Computed values

Ba2CdSe3 (Pnma) was studied in HSE06, where its calculated E_gap equals 2.59 eV.
Within r2SCAN+rVV10, the Na-Al-Sn compound NaAlSn₅ (P1) is found to have a ρ_calc of 4.84 g/cc, an energy above the convex hull of competing phases of 18 meV per atom and a cohesive energy of 3.24 eV atom⁻¹.
Within r2SCAN+U, copper niobium oxide (Cu₂Nb₄O₁₁) (P2₁) is found to have an energy above the convex hull of competing phases of 35 meV per atom.
Within HSE06, radium niobium oxide (RaNbO₃) (Pm3̄m) is found to have a calculated E_gap of 0.00 eV.
platinum vanadium oxide (Pt₂VO₆) (C2/m) (temperature: 300, grain: 50) was studied in Boltzmann equation in r2SCAN+U, where its mean phonon Γ/ω at 300 K (r2SCAN+U BTE) equals 0.62 %.
Within r²SCAN, the (112) surface of Ti-Ni-Sn compound Ti₂Ni₂Sn (P4₂/mnm) (no spin) is found to have a surface energy σ of 1.91 J m-2.
Sc₂AsTe (P6₃/mmc) was studied in PBEsol, where its bulk modulus B equals 83 GPa.
Within r²SCAN, YAg2Zn2(AsO4)3 (I41/acd) is found to have a shear modulus G of 44 GPa and a modulus of elasticity of 117 GPa.
Within r2SCAN+rVV10, cadmium scandium telluride (CdScTe) (P4/nmm) is found to have a plasma frequency along the a axis of 4.48 eV, a Drude plasma frequency for E ∥ b of 4.48 eV, a plasma energy along the c direction of 3.81 eV and a maximum plasma frequency over all directions of 4.48 eV.
Within first-order quasi-harmonic phonons in HSE06 (with r2SCAN's k-mesh correction), copper silver zinc silicide (Cu₂Ag₆Zn₃Si₂) (I4̄3m) is found to have a HSE06 share of the thermal expansion from γ > 0 modes offset by γ < 0 modes at 300 K of 0.00 %.
The (10-14) surface of Ti4N3 (R-3m) was studied in r²SCAN, where its work function φ equals 3.08 eV.
rubidium niobate (Cmcm) was studied in r2SCANh, where its formation energy from the elements equals -2.66 eV atom⁻¹.